{"compound": "Li₂TaNbO₆", "space_group": "C2", "system": "(100) in-plane biaxial strain of +1%", "method": "PBE0@PBE", "calculated minimum direct band gap [eV]": 6.622}